We ran RPBE ΔSCF on r2SCAN+rVV10 geometries on a C atom (in C6H5CoO; bonded to O and Co, and to 2 Cu of the surface) of the adsorbed product of the step CoCp(CO)2 → Co(C5H5)(CO)* + CO* on Cu(110) (clean surface) (coverage 0.93 per nm²) (remark: its lab check passed, but had no case like this; the product may have lower forms) and found that its core-level C 1s binding energy (from the Fermi level, calibrated to one measured line) is 285.57 eV.
We ran RPBE ΔSCF on r2SCAN+rVV10 geometries on a C atom (bonded to 2 H, N and C; C-N 1.49 Å, C-C 1.52 Å; one of 2 alike) of intact adsorbed SiH2(NEt2)2 on O(2×2)/Ru(0001) surface with hcp-site O at 1/4 ML coverage (coverage 0.57 per nm²) (remark: its lab check passed, but had no case like this; partly dissociated, with a bond stretched by over 18%; at best metastable, as a reacted form is lower; a bond of the surface opens) and found that its core-level C 1s binding energy (from the Fermi level, calibrated to one measured line) is 285.81 eV.
When a C atom (bonded to 4 C) of intact adsorbed tBuCOOH on Co(0001) (clean surface) (coverage 1.19 per nm²) is calculated with PBEsol ΔSCF on r2SCAN+rVV10 geometries (remark: its lab check passed, but had no case like this; the hole is probably overscreened in this small cell; a charge-transfer final state, so the main line may lie higher), the core-level C 1s binding energy (from the Fermi level, calibrated to one measured line) is 286.12 eV.
When a C atom (in C2H3O2; bonded to 3 H and C) of reacted acetic acid (split into C2H3O2 (on Ta) and H (on O)) on a-Ta2O5 functionalized with OH at 4.7 groups/nm² (coverage 0.79 per nm²) is calculated with PBEsol ΔSCF on r2SCAN+rVV10 geometries (remark: its lab check passed, but had no case like this; one small patch, and a learned potential made the glass; the surface is metastable, as it has a lower form; other products may be lower), the core-level C 1s binding energy (from the vacuum level of the adsorbate-free surface, calibrated to one measured line) is 289.48 eV.
We ran HSE06 ΔSCF on r2SCAN+rVV10 geometries on a C atom (in CH3; bonded to 3 H, and to Zn of the surface) of the adsorbed product of the step AlMe2(OiPr) → AlMe(OiPr)* + Me* on bare wurtzite ZnO(10-10) surface (coverage 0.75 per nm²) (remark: its lab check passed, but had no case like this; the product may have lower forms) and found that its core-level C 1s binding energy (from the vacuum level of the adsorbate-free surface, calibrated to one measured line) is 287.80 eV.
We ran r2SCAN ΔSCF on r2SCAN+rVV10 geometries on a C atom (bonded to 3 H and N; one of 2 alike) of intact adsorbed SiMe3(NMe2) on pristine InP(110) (coverage 0.68 per nm²) (remark: its lab check passed, but had no case like this) and found that its core-level C 1s binding energy (from the vacuum level of the adsorbate-free surface, calibrated to one measured line) is 290.56 eV.
When a C atom (in C4H10O3P; bonded to 2 H, C and P) of reacted BuPO3H2 (split into C4H10O3P (on Mo) and H (on O)) on half-monolayer (2×1) phase of O in triply coordinated sites on Mo(110) (coverage 0.55 per nm²) is calculated with RPBE ΔSCF on r2SCAN+rVV10 geometries (remark: its lab check passed, but had no case like this; other products may be lower), the core-level C 1s binding energy (from the Fermi level, calibrated to one measured line) is 285.35 eV.
When a C atom (in C5H2F6O2; bonded to H and 2 C) of reacted hexafluoroacetylacetone (enol) (inserted into a surface Si-Si bond) on dimerized Si(100) (2×1) with a monolayer of F, one on each dimer atom (coverage 0.85 per nm²) is calculated with PBEsol ΔSCF on r2SCAN+rVV10 geometries (remark: its lab check passed, but had no case like this; other products may be lower), the core-level C 1s binding energy (from the vacuum level of the adsorbate-free surface, calibrated to one measured line) is 290.39 eV.